Computed values

We ran DFT (r2SCAN) on an O atom (bonded to 2 Ga and 1 Zn; 3.16 Å from the defect) at interstitial H (charge -1; as H on metal; nearest metals Zn at 1.7 Å, In at 1.9 Å, Zn at 3.0 Å, Ga at 3.3 Å and Ga at 3.5 Å) in a-InGaZnO4 at a low density of 5.53 g/cm³ (remark: such values missed their lab check; a learned potential made the glass; usually not the lowest form at this charge) and found that its quadrupole coupling C_Q of ¹⁷O is 4.64 MHz and its field-gradient asymmetry η is 0.66. When an O atom (bonded to 3 In; 2.41 Å from the defect) at interstitial H (charge +1; as a hydroxyl; nearest metals In at 2.3 Å, In at 2.6 Å, Zn at 2.6 Å, In at 2.6 Å and In at 2.8 Å) in amorphous In-Ga-Zn-O (In:Ga:Zn = 4:1:1) is calculated with DFT (r2SCAN) (remark: such values missed their lab check; a learned potential made the glass), the quadrupole coupling C_Q of ¹⁷O is 5.35 MHz and the field-gradient asymmetry η is 0.29. We ran HSE06 on r2SCAN geometries on an O atom (bonded to 2 In and 2 Zn; to 3 In and 2 Zn without the defect; 2.62 Å from the defect) at an O vacancy holding two H (charge +2; as one H on metal and a hydroxyl; the missing O was bonded to 3 In and 1 Zn; nearest metals In at 2.0 Å, In at 2.5 Å, In at 2.6 Å, Zn at 2.6 Å and In at 3.6 Å) in amorphous In-Ga-Zn-O (In:Ga:Zn = 5:1:3) (remark: such values missed their lab check; a learned potential made the glass) and found that its quadrupole coupling C_Q of ¹⁷O is -2.25 MHz. We ran DFT (r2SCAN) on an O atom (bonded to 4 In; 2.91 Å from the defect) at an O vacancy (charge 0; the missing O was bonded to 3 In; nearest metals In at 1.5 Å, In at 2.0 Å, In at 2.3 Å, In at 3.4 Å and In at 3.6 Å) in glassy In2O3 (remark: such values missed their lab check; a learned potential made the glass; it may ionize in a larger cell) and found that its quadrupole coupling C_Q of ¹⁷O is 4.45 MHz and its field-gradient asymmetry η is 0.76. When an O atom (bonded to 3 In and 1 Zn; 3.58 Å from the defect) at an O vacancy holding one H (charge -1; as H on metal; the missing O was bonded to 2 In and 2 Zn; nearest metals Ga at 1.6 Å, In at 1.6 Å, Zn at 2.1 Å, Ga at 3.2 Å and Zn at 3.4 Å) in amorphous In-Ga-Zn-O (In:Ga:Zn = 3:1:1) is calculated with DFT (r2SCAN) (remark: such values missed their lab check; a learned potential made the glass; it may ionize in a larger cell; metals trap two of the electrons, and in HSE06 such forms are almost never as stable as charge +1), the quadrupole coupling C_Q of ¹⁷O is 2.10 MHz and the field-gradient asymmetry η is 0.10. We ran LAK on r2SCAN geometries on an O atom (bonded to 2 In and 1 Ga; 3.09 Å from the defect) at interstitial H (charge +1; as a hydroxyl; nearest metals Ga at 2.4 Å, In at 2.6 Å, In at 2.7 Å, In at 2.9 Å and In at 3.0 Å) in amorphous In-Ga-Zn-O (In:Ga:Zn = 1:2:1) (remark: such values missed their lab check; a learned potential made the glass) and found that its quadrupole coupling C_Q of ¹⁷O is 3.77 MHz. We ran HSE06 on r2SCAN geometries on an O atom (bonded to 2 In and 2 Zn; 3.71 Å from the defect) at interstitial H (charge +1; as a hydroxyl; nearest metals Zn at 2.3 Å, In at 2.4 Å, In at 2.5 Å, Zn at 2.6 Å and In at 3.0 Å) in amorphous In-Ga-Zn-O (In:Ga:Zn = 5:1:6) (remark: such values missed their lab check; a learned potential made the glass) and found that its quadrupole coupling C_Q of ¹⁷O is 1.49 MHz. When an O atom (of a hydroxyl; neighbours Ga at 1.91 Å (which has 4 O), Ga at 1.95 Å (4 O); H at 0.993 Å; 0.99 Å from the defect) at interstitial H (charge +1; as a hydroxyl; nearest metals Ga at 2.4 Å, Ga at 2.5 Å, Ga at 2.5 Å, Ga at 2.7 Å and In at 3.2 Å) in amorphous In-Ga-Zn-O (In:Ga:Zn = 1:3:2) is calculated with DFT (r2SCAN) (remark: such values missed their lab check; a learned potential made the glass), the quadrupole coupling C_Q of ¹⁷O is 6.56 MHz and the field-gradient asymmetry η is 0.35. When an O atom (bonded to 4 Ga; 2.95 Å from the defect) at an O vacancy holding one H (charge +1; as H on metal; the missing O was bonded to 3 Ga; nearest metals Ga at 1.7 Å, Ga at 1.9 Å, Ga at 2.5 Å, Ga at 3.1 Å and Ga at 3.5 Å) in glassy Ga2O3 is calculated with LAK on r2SCAN geometries (remark: such values missed their lab check; a learned potential made the glass), the quadrupole coupling C_Q of ¹⁷O is 2.45 MHz. When an O atom (bonded to 3 In and 1 Zn at 2.09 to 2.34 Å) in amorphous ternary oxide containing indium and zinc in a mole ratio of 1 to 1 (pristine, quenched model 4) is calculated with HSE06 on r2SCAN geometries (remark: such values missed their lab check; a learned potential made the glass), the quadrupole coupling C_Q of ¹⁷O is 3.70 MHz. When an O atom (bonded to 2 In and 1 Zn; 3.16 Å from the defect) at interstitial H (charge -1; as a hydroxyl; nearest metals In at 2.5 Å, Zn at 2.5 Å, In at 2.6 Å, In at 2.6 Å and Zn at 2.7 Å) in amorphous In-Ga-Zn-O (In:Ga:Zn = 2:1:1) is calculated with HSE06 on r2SCAN geometries (remark: such values missed their lab check; a learned potential made the glass; metals trap two of the electrons, and in HSE06 such forms are almost never as stable as charge +1), the quadrupole coupling C_Q of ¹⁷O is 4.17 MHz. We ran HSE06 on r2SCAN geometries on an O atom (bonded to 1 In and 3 Zn; 3.65 Å from the defect) at an O vacancy (charge +2; the missing O was bonded to 2 In and 2 Zn; nearest metals In at 2.4 Å, Zn at 2.7 Å, In at 2.8 Å, Zn at 3.2 Å and In at 3.6 Å) in amorphous In-Ga-Zn oxide (In:Ga:Zn = 2:1:2) (remark: such values missed their lab check; a learned potential made the glass; includes a lasting rearrangement of the glass) and found that its quadrupole coupling C_Q of ¹⁷O is 2.94 MHz. When an O atom (bonded to 1 In and 2 Ga at 1.81 to 2.19 Å) in amorphous In-Ga-Zn-O (In:Ga:Zn = 2:3:1) (pristine, quenched model 1) is calculated with DFT (r2SCAN) (remark: such values missed their lab check; a learned potential made the glass), the quadrupole coupling C_Q of ¹⁷O is 5.62 MHz and the field-gradient asymmetry η is 0.72. We ran LAK on r2SCAN geometries on an O atom (bonded to 4 Zn; 3.01 Å from the defect) at interstitial H (charge -1; as a hydroxyl; nearest metals In at 2.5 Å, Zn at 2.7 Å, Zn at 2.7 Å, Zn at 2.7 Å and Zn at 2.7 Å) in amorphous In-Ga-Zn-O (In:Ga:Zn = 1:1:4) (remark: such values missed their lab check; a learned potential made the glass; metals trap two of the electrons, and in HSE06 such forms are almost never as stable as charge +1; includes a lasting rearrangement of the glass) and found that its quadrupole coupling C_Q of ¹⁷O is -2.31 MHz. When an O atom (bonded to 2 In and 1 Ga; to 2 In, 1 Ga and 1 Zn without the defect; 3.08 Å from the defect) at an O vacancy (charge 0; the missing O was bonded to 3 In; nearest metals In at 2.0 Å, In at 2.1 Å, In at 2.3 Å, In at 2.9 Å and Zn at 3.2 Å) in amorphous In-Ga-Zn-O (In:Ga:Zn = 10:1:1) is calculated with LAK on r2SCAN geometries (remark: such values missed their lab check; a learned potential made the glass; it may ionize in a larger cell), the quadrupole coupling C_Q of ¹⁷O is 4.08 MHz. We ran DFT (r2SCAN) on an O atom (bonded to 4 In; 3.00 Å from the defect) at interstitial H (charge -1; as H on metal; nearest metals In at 1.9 Å, In at 2.3 Å, In at 2.7 Å, In at 3.2 Å and Ga at 3.4 Å) in amorphous ternary oxide containing indium and gallium in a mole ratio of 1 to 1 (remark: such values missed their lab check; a learned potential made the glass; usually not the lowest form at this charge) and found that its quadrupole coupling C_Q of ¹⁷O is 4.09 MHz and its field-gradient asymmetry η is 0.17. We ran DFT (r2SCAN) on an O atom (bonded to 4 Zn; 3.74 Å from the defect) at interstitial H (charge -1; as a hydroxyl; nearest metals Zn at 2.3 Å, Zn at 2.3 Å, In at 2.5 Å, Zn at 2.6 Å and Zn at 2.6 Å) in amorphous ternary oxide containing indium and zinc in a mole ratio of 1 to 5 (remark: such values missed their lab check; a learned potential made the glass; it may ionize in a larger cell; metals trap two of the electrons, and in HSE06 such forms are almost never as stable as charge +1; includes a lasting rearrangement of the glass) and found that its quadrupole coupling C_Q of ¹⁷O is -2.33 MHz and its field-gradient asymmetry η is 0.19. We ran HSE06 on r2SCAN geometries on an O atom (bonded to 2 In and 1 Ga at 1.89 to 2.18 Å) in amorphous In-Ga-Zn oxide (In:Ga:Zn = 3:2:1) (defect-free, quenched sample 1) (remark: such values missed their lab check; a learned potential made the glass) and found that its quadrupole coupling C_Q of ¹⁷O is -3.01 MHz. When an O atom (bonded to 2 In and 2 Zn at 1.98 to 2.13 Å) in amorphous In-Ga-Zn-O (In:Ga:Zn = 1:1:2) (pristine, quenched model 2) is calculated with HSE06 on r2SCAN geometries (remark: such values missed their lab check; a learned potential made the glass; the sign means little, as η is near 1), the quadrupole coupling C_Q of ¹⁷O is 1.82 MHz. When an O atom (bonded to 1 In and 2 Ga; 2.87 Å from the defect) at an O vacancy holding two H (charge 0; as two H on metals; the missing O was bonded to 2 In, 1 Ga and 1 Zn; nearest metals In at 2.1 Å, In at 2.1 Å, Ga at 2.3 Å, Zn at 2.8 Å and Ga at 3.3 Å) in amorphous In-Ga-Zn-O (In:Ga:Zn = 3:1:2) is calculated with DFT (r2SCAN) (remark: such values missed their lab check; a learned potential made the glass; includes a lasting rearrangement of the glass), the quadrupole coupling C_Q of ¹⁷O is 4.59 MHz and the field-gradient asymmetry η is 0.46. When an O atom (bonded to 4 In; 3.03 Å from the defect) (the lower in coupling of 2 such) at an O vacancy holding one H (charge +1; as H on metal; the missing O was bonded to 3 In and 1 Zn; nearest metals In at 2.0 Å, Zn at 2.5 Å, In at 2.6 Å, In at 2.8 Å and In at 3.0 Å) in amorphous ternary oxide containing indium and zinc in a mole ratio of 5 to 1 is calculated with HSE06 on r2SCAN geometries (remark: such values missed their lab check; a learned potential made the glass), the quadrupole coupling C_Q of ¹⁷O is 1.25 MHz. When an O atom (bonded to 3 Ga and 1 Zn; 3.84 Å from the defect) at an O vacancy (charge +2; the missing O was bonded to 1 In and 2 Ga; nearest metals Ga at 2.1 Å, Ga at 2.3 Å, Ga at 2.5 Å, In at 2.9 Å and Ga at 2.9 Å) in amorphous In-Ga-Zn-O (In:Ga:Zn = 1:4:1) is calculated with DFT (r2SCAN) (remark: such values missed their lab check; a learned potential made the glass), the quadrupole coupling C_Q of ¹⁷O is 2.97 MHz and the field-gradient asymmetry η is 0.61. We ran r2SCAN with semicore states on an O atom (bonded to 1 In, 2 Ga and 1 Zn at 1.82 to 2.30 Å) in amorphous In-Ga-Zn-O (In:Ga:Zn = 2:2:1) (pristine, quenched model 4) (remark: such values missed their lab check; a learned potential made the glass) and found that its quadrupole coupling C_Q of ¹⁷O is -3.66 MHz.